First-principles data

Within MVS, a CsCl-type NpTe(110) slab (15.7 Å thick) is found to have a magnetic moment of 2.37 μB/atom.
LaYGa<sub>2</sub>O<sub>6</sub> (lanthanum yttrium gallium oxide) [No. 155] was studied in DFT-LDA, where its hole mass (harmonic mean over directions) equals 1.552 m_e and its highest zone-centre vibration of the computed cell equals 725.9 cm⁻¹.
Within DFT (PBEsol), an intermetallic Ti<sub>4</sub>WCo<sub>3</sub>(110) slab [No. 123] (8.5 Å thick) is found to have a surface energy of 2.31 J/m2.
Al<sub>2</sub>InGa<sub>3</sub>As<sub>2</sub>Sb<sub>4</sub> [No. 5] was studied in r2SCAN meta-GGA, where its mean distance from In to its 6 nearest neighbours equals 2.983 Å and its mean distance from Al to its 6 nearest neighbours equals 2.874 Å.
Within r2SCAN+SOC, intermetallic Ti<sub>4</sub>Rh<sub>5</sub>Cu [No. 123] is found to have a density of states within about 0.4 eV of the Fermi level of 0.808 states/eV per atom.
Within r2SCAN meta-GGA, a neutral Pt-on-Pd antisite in MgPt4Pd4 [I4/mmm] (27-atom cell) is found to have a mean outward shift of the defect site's first shell of neighbours of 0.001 Å and a largest shift of a host atom of 0.013 Å.
The (110) surface of PdAuIn2 [Fm-3m] (7.0 Å film) was studied in HSE06 hybrid DFT, where its density of states within about 0.2 eV of the Fermi level equals 0.251 states/eV per atom.
A 2D slab of Sn<sub>2</sub>Pt<sub>2</sub>SSe<sub>7</sub> [No. 8] (number of layers: 2) was studied in HSE06 hybrid DFT (remark: doubtful), where its electron affinity equals 4.54 eV.
Cu substituting for Cr in C15 NbCr2 [Fd-3m] (1 in 16) was studied in LAK (remark: doubtful: the average over energy may be far from the value at the Fermi level itself, and can even change the other way), where its density of states within about 0.4 eV of the Fermi level equals 0.901 states/eV per atom.
A neutral W vacancy in W2MoCrN4 [P-6m2] (32-atom cell) was studied in HSE06 hybrid DFT, where its density of states within about 0.4 eV of the Fermi level equals 0.403 states/eV per atom.
Within DFT-LDA, the (100) surface of Ti2NbB4 [Immm] (7.6 Å film) is found to have a work function of 4.04 eV.
W9Mo2Si16 [C2] (middle pair) was studied in r2SCAN meta-GGA, where its lattice constant a equals 14.00 Å, its lattice constant b equals 8.089 Å, its lattice constant c equals 8.118 Å and its shortest distance between the two Mo atoms equals 2.836 Å.